Computed values

At the r2SCAN+rVV10 level, a C atom (bonded to H and 2 C; one of 4 alike) of intact adsorbed HfCp(NMe2)3 on hydroxylated w-ZnO(0001) with a bridging OH coverage of 5.6 nm⁻² (adsorbate coverage of 0.92 per nm²) (remark: the slab has an unscreened polarization field; partly dissociated, with a bond stretched by over 18%; a bond of the surface opens) shows a bond length C-H of 1.08 Å, a shortest bond length C-C of 1.39 Å, a longest bond length C-C of 1.42 Å and a height above the adsorbate-free surface's top heavy atom of 3.3 Å.

At the r2SCAN+rVV10 level, a C atom (in C4H10O2Sb; bonded to 2 H, O and C; C-O 1.44 Å, C-C 1.51 Å) of the adsorbed product of the step O-H* + Sb(OEt)3 → O-Sb(OEt)2* + EtOH on α-cristobalite SiO2(101) with 4.9 single silanols per nm² (coverage 0.61 per nm²) (remark: the product may have lower forms) shows a bond length C-H of 1.10 Å and a height above the adsorbate-free surface's top heavy atom of 2.1 Å.

At the r2SCAN+rVV10 level, a C atom (bonded to H, 2 C and Hf; one of 5 alike) of intact adsorbed HfCp(NMe2)3 on bare Ge(100), with buckled dimers (p(2×2)) (coverage 0.78 per nm²) (remark: partly dissociated, with a bond stretched by over 18%) shows a bond length C-H of 1.08 Å, a shortest bond length C-C of 1.41 Å, a longest bond length C-C of 1.42 Å, a bond length C-Hf of 2.46 Å and a height above the adsorbate-free surface's top heavy atom of 4.4 Å.

At the r2SCAN+rVV10 level, a C atom (bonded to 3 H and C) of intact adsorbed BuOH on hydroxylated anatase TiO₂(001) surface (4.7 terminal OH/nm²) (adsorbate coverage of 0.78 per nm²) (remark: the real surface's full reconstruction is left out) shows a bond length C-H of 1.09 Å, a bond length C-C of 1.52 Å and a height above the adsorbate-free surface's top heavy atom of 2.2 Å.

At the r2SCAN+rVV10 level, a C atom (in a molecule with no bond to the surface; bonded to 3 H and N; one of 2 alike) of intact adsorbed 1,3-dimethylimidazol-2-ylidene on hydroxylated α-Al₂O₃(0001) surface with 15.3 bridging OH groups per nm² (adsorbate coverage of 0.73 per nm²) shows a bond length C-H of 1.09 Å, a bond length C-N of 1.45 Å and a height above the adsorbate-free surface's top heavy atom of 3.1 Å.

At the r2SCAN+rVV10 level, a C atom (in C2H5; bonded to 2 H and C, and to Ti of the surface) of the adsorbed product of the step AlEt3 → AlEt2* + Et* on bare (100) face of TiN (adsorbate coverage of 0.86 per nm²) (remark: the product may have lower forms) shows a bond length C-H of 1.10 Å, a bond length C-C of 1.52 Å, a bond length C-Ti (to the surface) of 2.17 Å and a height above the adsorbate-free surface's top heavy atom of 2.3 Å.

At the r2SCAN+rVV10 level, a C atom (in C3H9Si; bonded to 3 H and Si; one of 3 alike) of reacted SiMe3Cl (split into C3H9Si (on F) and Cl (on Al)) on AlN(0001) with a 3:4 ratio of adsorbed F to top-layer Al (adsorbate coverage of 1.00 per nm²) (remark: the slab has an unscreened polarization field; other products may be lower) shows a bond length C-H of 1.09 Å, a bond length C-Si of 1.84 Å and a height above the adsorbate-free surface's top heavy atom of 2.4 Å.

According to r2SCAN+rVV10, a C atom (in C2H5Ga; bonded to 2 H, C and Ga) of reacted GaEt3 (split into C2H5Ga (on Ta), C2H5 (on Ta), C2H4 (on Ta) and H (on Ta)) on bare Ta(110) (coverage 0.81 per nm²) (remark: other products may be lower) has a bond length C-H of 1.09 Å, a bond length C-C of 1.53 Å, a bond length C-Ga of 1.97 Å and a height above the adsorbate-free surface's top heavy atom of 4.1 Å.

At the r2SCAN+rVV10 level, a C atom (bonded to H and 2 C, and to Al of the surface) of intact adsorbed phenol on bare (110) face of RuAl (adsorbate coverage of 1.00 per nm²) shows a bond length C-H of 1.10 Å, a shortest bond length C-C of 1.39 Å, a longest bond length C-C of 1.47 Å, a bond length C-Al (to the surface) of 2.33 Å and a height above the adsorbate-free surface's top heavy atom of 2.1 Å.

At the r2SCAN+rVV10 level, a C atom (in C6H15O3Si; bonded to 3 H and C; one of 3 alike) of reacted Si(OEt)4 (split into C6H15O3Si (on Hf and O) and C2H5O (on Hf)) on fluorinated (001) surface of monoclinic HfO₂ with a bridging F coverage of 7.6 nm⁻² (adsorbate coverage of 0.95 per nm²) (remark: one of several forms of this termination; the surface is metastable, as it has a lower form; other products may be lower) shows a bond length C-H of 1.09 Å, a bond length C-C of 1.51 Å and a height above the adsorbate-free surface's top heavy atom of 3.8 Å.

According to r2SCAN+rVV10, a C atom (in a molecule with no bond to the surface; bonded to 3 H and Si; C-Si 1.86 Å; one of 2 alike) of intact adsorbed SiMe3(OEt) on Ru(0001), with a quarter layer of O in hcp hollows (2×2) (coverage 0.99 per nm²) has a bond length C-H of 1.09 Å and a height above the adsorbate-free surface's top heavy atom of 3.3 Å.

At the r2SCAN+rVV10 level, a C atom (bonded to H and 2 O) of intact adsorbed HCOOH on bare Cu2O(111) (coverage 0.81 per nm²) (remark: another termination may be more stable; the surface is metastable, as it has a lower form; partly dissociated, with a bond stretched by over 18%; includes a rearrangement of the slab) shows a bond length C-H of 1.10 Å, a shortest bond length C-O of 1.25 Å, a longest bond length C-O of 1.27 Å and a height above the adsorbate-free surface's top heavy atom of 2.2 Å.

According to r2SCAN+rVV10, a C atom (in C4H11N; bonded to 3 H and C; one of 3 alike) of reacted tBuNH2 (bonded to the surface, from which Cl came loose) on 2×1-reconstructed Si(100) slab with both atoms of every dimer singly Cl-terminated (adsorbate coverage of 0.85 per nm²) (remark: other products may be lower) has a bond length C-H of 1.09 Å, a bond length C-C of 1.52 Å and a height above the adsorbate-free surface's top heavy atom of 1.6 Å.

According to r2SCAN+rVV10, a C atom (bonded to H and 2 C, and to 2 Mo of the surface; C-C 1.48 to 1.52 Å, C-surface Mo 2.24 to 2.61 Å) of intact adsorbed CoCp2 on bare Mo(110) (coverage 0.89 per nm²) (remark: partly dissociated, with a bond stretched by over 18%) has a bond length C-H of 1.09 Å and a height above the adsorbate-free surface's top heavy atom of 2.0 Å.

According to r2SCAN+rVV10, a C atom (in C2H5S; bonded to 2 H, C and S) of reacted EtSH (split into C2H5S (on La) and H (on O)) on unfunctionalized (0001) face of hexagonal La₂O₃ (adsorbate coverage of 0.83 per nm²) (remark: other products may be lower) has a bond length C-H of 1.09 Å, a bond length C-C of 1.52 Å, a bond length C-S of 1.83 Å and a height above the adsorbate-free surface's top heavy atom of 3.3 Å.

According to r2SCAN+rVV10, a C atom (in C7H12NZr; bonded to H, 2 C and Zr; one of 5 alike) of the adsorbed product of the step O-Zr(C5H5)(NMe2)2* → O-ZrH(C5H5)(NMe2)* + MeN=CH2 (earlier: ZrCp(NMe2)3 binds at O-H and loses NMe2 as HNMe2) on (1̄11)-oriented monoclinic ZrO₂ after surface hydroxylation (4.5 × 10¹⁴ OH/cm² in bridging sites) (adsorbate coverage of 0.75 per nm²) (remark: the product may have lower forms) has a bond length C-H of 1.08 Å, a shortest bond length C-C of 1.41 Å, a longest bond length C-C of 1.42 Å, a bond length C-Zr of 2.56 Å and a height above the adsorbate-free surface's top heavy atom of 3.4 Å.

According to r2SCAN+rVV10, a C atom (in C4H10Al; bonded to 3 H and C; 2.2 Å above the adsorbate-free surface's top heavy atom) of reacted AlEt3 (split into C4H10Al (on Ga and O) and C2H5 (on Ga)) on bare (010) β-Ga₂O₃ (adsorbate coverage of 0.73 per nm²) (remark: the surface is metastable, as it has a lower form; other products may be lower) has a bond length C-H of 1.09 Å and a bond length C-C of 1.54 Å.